Simulation summary

Si_i in α-Al2O3 (space group R-3c) (defects of charge +2 at 1 × 10²⁰ cm⁻³, no scattering by free electrons or holes) was studied in PBEsol (partly with r2SCAN force constants) + T-matrix and Boltzmann transport (remark: the same calculation in r2SCAN missed its lab check on dopants that give free carriers; the defect's scattering is probably a little low), where its mode-averaged phonon-defect scattering rate at 2 THz with only the interatomic force constants (IFCs) perturbed equals 3.1 ns⁻¹, its mode-averaged phonon-defect scattering rate at 3 THz with only the interatomic force constants (IFCs) perturbed equals 19 ns⁻¹, its mode-averaged phonon-defect scattering rate at 4 THz with only the interatomic force constants (IFCs) perturbed equals 90 ns⁻¹, its mode-averaged phonon-defect scattering rate at 6 THz with only the interatomic force constants (IFCs) perturbed equals 370 ns⁻¹, its mode-averaged phonon-defect scattering rate at 8 THz with only the interatomic force constants (IFCs) perturbed equals 300 ns⁻¹ and its mode-averaged phonon-defect scattering rate at 12 THz with only the interatomic force constants (IFCs) perturbed equals 280 ns⁻¹.

SiGe (F-43m) with S on 3.12% of the Ge sites (7.3×10²⁰ cm⁻³) (ordered alloy, periodic array of neutral dopants, at the undoped r2SCAN lattice, site symmetry -43m) was studied in DFT-r2SCAN (remark: not checked against measurements; another form is close in energy, and other methods may prefer it), where its mean S nearest-neighbour bond length equals 2.470 Å, its shift of S away from its nominal lattice site equals 0.00 Å, its average first-nearest-neighbor (1NN) distance at the host site prior to substitution equals 2.402 Å, its average relative lattice constant change expected on relaxing the supercell equals -0.022 %, its relative change in lattice parameter per unit dopant concentration equals -0.31 Å³ and its calculated band gap change due to dopant-induced lattice strain alone equals -0.001 eV.

Within DFT-r2SCAN, Cu_Y in C-type Y2O3 (6-fold O-coordinated Y site, mean distance 2.28 Å, total magnetic moment 2 μB for q = 0 and 1 μB for q = -1, metastable configuration for q = 0) (remark: the host also self-traps holes; from an extrapolated curve; such barriers missed their lab check, and real ones can be far lower) is found to have a classical activation energy for hole capture at charge -1, from the CC diagram of 0.01 eV.

Within r2SCAN-D4//ωB97X-D3(BJ), the gas-phase dissociative electron attachment e⁻ + PdMe2(PMe3) → PdMe(PMe3)⁻ + CH3 (remark: not checked against measurements) is found to have a thermodynamic threshold (T = 0 K) of 0.54 eV.

An O atom (bonded to 4 In; 3.20 Å from the defect) at an O vacancy (charge 0; the missing O was bonded to 4 In; nearest metals In at 1.8 Å, In at 2.1 Å, In at 2.4 Å, In at 2.6 Å and In at 3.8 Å) in amorphous In-Ga-Zn oxide (In:Ga:Zn = 3:1:1) was studied in LAK on r2SCAN geometries (remark: such values missed their lab check; a learned potential made the glass), where its ¹⁷O quadrupole coupling C_Q (eQV_zz/h) equals 2.60 MHz.

An ordered monolayer of the alcohol C4H10O (R-OH → RO* + ½ H2, R = butyl) on unmodified platinum (111) (grafting density 5 molecules/nm², 1 per simulation cell) was studied in r2SCAN+rVV10 on rev-vdW-DF2 geometries (remark: not checked against measurements), where its energy of reaction per attached molecule starting from the unfunctionalised substrate and the gas (negative if downhill) equals 0.02 eV and its substrate workfunction (WF) before SAM deposition equals 5.84 eV.

the gas-phase dissociative electron attachment e⁻ + Co(acac)(C4H6) → Co(C4H6)⁻ + acac (acac: acetylacetonato, ligand: butadiene) was studied in ωB97M-V//ωB97X-D3(BJ) (remark: not checked against measurements; spin-contaminated; a ground state's spin is unsure), where its thermodynamic threshold (T = 0 K) equals 3.87 eV.

A N_O-V_O pair in monoclinic HfO2 (space group P2_1/c) (first O site 4-coordinate by Hf, mean 2.20 Å, second O site 3-coordinate by Hf, mean 2.08 Å, spin-only moments 1 μB (charge +2) and 0 μB (charge +1), charge +2 in a higher-lying local minimum) was studied in DFT-r2SCAN (remark: one charge is never the lowest (negative U); this method missed its lab check), where its (2+/+) defect level above the top of the valence band equals 0.17 eV and its (2+/+) defect level below the bottom of the conduction band equals 4.41 eV.

Within r2SCAN on r2SCAN+rVV10 geometries, a C atom (in CH3; bonded to 3 H, and to Ge of the surface) of reacted InMe3 (split into CH3In (on Ge and Si), CH3 (on Ge) and CH3 (on Si)) on bare Si0.5Ge0.5(100) in the p(2×2) buckled-dimer reconstruction (θ = 0.82 nm⁻²) (remark: one random arrangement of the alloy; other products may be lower) is found to have an atoms-in-molecules (AIM) charge on C in the ground state of -0.44 e, a q_Bader(C) with the core hole (hole charge included) of -1.20 e and an adsorbate's uptake of Bader electrons in response to core ionisation (overstates the charge transfer) of 0.41.

Within r2SCAN+rVV10, GaN in the NaCl (B1) structure containing 8.33% lithium and 16.7% hafnium on the metal sites (fully relaxed Ga36Hf8Li4N48 supercell, one special quasi-random structure) is found to have a Ga effective coordination number of 5.6, an average bond length of Ga of 2.106 Å, a Li effective coordination number of 5.7, an average bond length of Li of 2.236 Å, a Hf effective coordination number of 5.8 and an average bond length of Hf of 2.166 Å.

Within DFT-HSE06, an Al_Si-V_C pair in 4H-SiC (space group P6_3mc) (lowest-energy structure taken separately for each charge) (remark: not checked against measurements) is found to have a relaxation volume ΔV_rel of the +1 charge state, Fermi energy at the valence band edge of 1.9 Å³, a relaxation volume in charge state +1 with the Fermi level at the conduction band minimum of 2.3 Å³, a biaxial strain coefficient of the formation energy ((001) plane, tensile strain positive) in charge state +1, Fermi energy at the valence-band maximum of -95 meV/% and a linear coefficient of E_f(ε) for uniaxial stress in the [100] direction, ε > 0 in tension, charge state +1, ε_F at the VBM of -38 meV/%.

a free-standing (111) film of 6 cation layers cut from polar orthorhombic (Pca21) Hf0.5Zr0.5O2 (polar axis c, Hf and Zr in alternate planes, with 1 × (OH⁻ added on the positive face and H⁺ added on the negative face), doped with 2 La for Hf and 1 O vacancy per 45 Å² cell, dopants in the middle layers) was studied in one-shot HSE06 on r2SCAN+rVV10 orbitals and geometries (remark: not checked against measurements; the doped film is only metastable), where its E_sol (from h-La2O3, releasing m-HfO2) equals 0.236 eV per La.

Mg diffusion along the Σ11 (113)[1-10] symmetric tilt grain boundary in fcc Ir was studied in RPBE (remark: the same calculation in r2SCAN missed its lab check), where its segregation energy, E_seg, with respect to the most stable bulk site in Ir (negative for attraction) equals -0.23 eV.

Within ωB97M-V/SMD//B3LYP-D4, the aqueous cleavage of the Si-P bond of Si(OH)3-PH2 (a cluster model of phosphorus-doped silicon) by F⁻ (extra explicit waters: 3, etchant: 1 M, mechanism: associative) (remark: this method missed its lab check; the change with temperature is unreliable) is found to have a Gibbs free energy of activation ΔG‡ at 80 °C for the greatest climb from the reactants or any previously reached minimum of 45.3 kJ/mol and a lg(k/s⁻¹) per bond from Eyring theory at 80 °C and c(etchant) = 1 mol/L of 6.2.

Pt_Li in ferroelectric TaLiO3 (space group R3c) (at the chemical-potential limit giving the lowest formation energy, Δμ(Pt) = 0 eV, Δμ(Li) = -3.31 eV (elemental references)) was studied in r2SCAN with HSE06 band edges (remark: not checked against measurements), where its formation energy at the VBM for charge state +3 equals -6.71 eV, its formation energy at the VBM for charge state +2 equals -3.45 eV, its formation energy at the VBM for charge state +1 equals -0.24 eV, its formation energy at the VBM for charge state 0 equals 3.41 eV, its formation energy at the VBM for charge state -1 equals 6.59 eV and its E_form (E_F at midgap) equals 1.44 eV.

Within DFT-r2SCAN, a Zn atom (bonded to 4 O; 3.36 Å from the defect) at an O vacancy (charge 0; the missing O was bonded to 3 In; nearest metals In at 1.8 Å, In at 1.9 Å, In at 2.2 Å, Zn at 3.4 Å and Zn at 3.5 Å) in a-In-Zn-O (cation ratio In:Zn = 5:1) (remark: not checked against measurements; a learned potential made the glass; it may ionize in a larger cell; includes a lasting rearrangement of the glass; with the core hole its sign may differ) is found to have a Zn 1s binding energy shift without final-state effects, relative to the Zn average in the defect-free film of 0.13 eV and an initial-state ΔBE(Zn 1s) vs. the same atom without the defect of 0.09 eV.

Fe_La in hexagonal La2O3 (space group P-3m1) (charge +1, spin 3, about Cs symmetry, nucleus: O with 1 Fe at 1.90 Å and 3 La at 2.49 to 2.67 Å, 1.9 Å from the atom with the most spin, mean of 2 alike) was studied in r2SCAN on HSE06 geometries, where its net unpaired spin inside the atomic Voronoi polyhedron equals 0.266 electrons.

Within rev-vdW-DF2, the band of the bend of OH bonded to B (mixed with the Si-O stretch of O bonded to B and Si; B-O stretch of O bonded to B and Si; the higher in wavenumber of 2 such; one mode per cell) at the reacting site before the step B-O-H* + HfCl4 → B-O-HfCl3* + HCl (earlier: BCl3 binds at O-H and loses Cl as HCl, then H2O replaces the grafted group's Cl with OH, releasing HCl (twice)) on OH-terminated α-cristobalite SiO2(101) with 4.9 single Si-OH groups per nm² (1.6 nm² surface cell) (remark: such values missed their lab check in r2SCAN+rVV10) is found to have a harmonic wavenumber of 1071 cm^-1.

a lone H atom on free-standing monolayer h-BN with a four-atom defect hole consisting of one N site and its three neighbouring sites was studied in r2SCAN+rVV10 (remark: not checked against measurements; roughly relaxed, and needn't be a minimum or a saddle), where its E_rel at the neck of the widest channel, free-atom reference equals 0.35 eV.

Oxygen trapped by the nitrogen vacancy in V2N (space group P-31m) (lowest-energy N site, O coordinated to 6 V) was studied in DFT-r2SCAN (remark: rough, from a coarse k-mesh), where its Ω_rel equals 0.2 Å³.

the transition state of the gas-phase ligand exchange Co(tmeda)Cl2 + SiH2I2 → Co(tmeda)ClI + SiH2ClI (quartet path; tmeda: tetramethylethylenediamine) was studied in ωB97X-D3(BJ), where its Si-Cl distance (forming bond) equals 2.24 Å and its Si–Cl Mayer bond order (forming bond) equals 0.79.

Within r2SCAN+rVV10, an Os adatom on Ni(111) (remark: this method missed its lab check on barriers) is found to have a lowest hopping diffusion barrier of 0.090 eV.

a single W adatom on the Mo_0.75Mn_0.25 top layer of Mo(110) was studied in r2SCAN+rVV10 (remark: not checked against measurements; the added element's arrangement is assumed), where its lowest hopping diffusion barrier equals 0.596 eV and its surface exchange barrier equals 2.157 eV.

Within ωB97M-V/SMD//B3LYP-D4, the aqueous cleavage of the Ge-O bond of Ge(GeH3)(OH)2-OGeH3 (a cluster model of germanium's native oxide) by acid hydrolysis with H3O⁺ (extra explicit waters: 3, etchant: 1 M, mechanism: associative) (remark: this method missed its lab check; the change with temperature is unreliable; probably too high, as the hydronium must stay beside the bond) is found to have a Gibbs free energy of activation ΔG‡ at 80 °C for the greatest climb from the reactants or any previously reached minimum of 53.6 kJ/mol, a lg(k/s⁻¹) per bond from Eyring theory at 80 °C and c(etchant) = 1 mol/L of 4.9, a Gibbs free energy of activation ΔG‡ at 160 °C for the greatest climb from the reactants or any previously reached minimum of 70.9 kJ/mol and a lg(k/s⁻¹) per bond from Eyring theory at 160 °C and c(etchant) = 1 mol/L of 4.4.